| Formula | Case | Theory | Remark | Result |
|---|---|---|---|---|
| amorphous indium gallium oxide (In:Ga = 3:1 in atomic ratio) with interstitial oxygen | at a site where it rests at charge 0 as a peroxide ion, with O bonded to Ga at 2.04 Å, In at 2.14 Å, and O bonded to In at 2.16 Å, In at 2.32 Å, In at 2.40 Å, Fermi level at the conduction band minimum, against ½O2 | DD-PBE0 | a learned potential made the glass; not checked against measurements, and a related check on crystals missed; a single hole may be bound too weakly; one site in one model | E_f (q = -1) 0.70 eV |
| GaN(0001) surface with hydrogen adatoms | neutral B atom on Ga's site, H on three top atoms in four, 1.05 nm² cell | rev-vdW-DF2//r2SCAN+rVV10 | r2SCAN+rVV10 missed its lab check | segregation energy from the fifth atomic layer to the top atomic layer (a covered site) (negative if favourable) -0.41 eV; segregation energy from the fifth atomic layer to the top atomic layer (a threefold site) (negative if favourable) -0.97 eV; total-energy difference E3 − E5 for segregation from the fifth to the third atomic layer -0.20 eV |